First-principles data

Calculations on Sr3ZnV12O32 (Cm) with r²SCAN+U yield a ρ of 3.69 g/cm3 and an energy relative to competing phases of 28 meV per atom.
With r²SCAN, we obtain for Ga2SiS (I-42d) a ρ of 3.85 g/cm3, an energy relative to competing phases of 51 meV per atom and a cohesion energy of 3.66 eV per atom.